{"formula": "tetragonal Pd4Ni5", "sg": "#139", "xc": "r2SCAN meta-GGA", "volume [Å³ per atom]": 12.6}
{"formula": "orthorhombic MgPdF4", "sg": "#65", "case": "(010) face, 6.7 Å thick film", "xc": "HSE06 hybrid DFT", "remark": "doubtful", "theoretical band gap [eV]": 1.12}
{"formula": "Ti6RuAlC4", "sg": "P-6m2", "case": "Sn substituting for Al, 1 in 4", "xc": "HSE06 hybrid DFT", "substitution energy [eV]": -0.30}
{"formula": "monoclinic SrCaU2O8", "sg": "#10", "xc": "DFT-LDA", "remark": "doubtful", "electron effective mass [electron masses]": 4.08}